Computed values

[PBEsol+D3] ordered Mg0.5Zn0.5O (R-3m) (remark: doubtful: the pseudopotential, basis or grid may have caused an error): energy relative to the Cm phase = -98.57 meV atom⁻¹
[DFT-r2SCAN] Au2BiSn (Pmmn): energy relative to the Cm phase = -2.84 meV atom⁻¹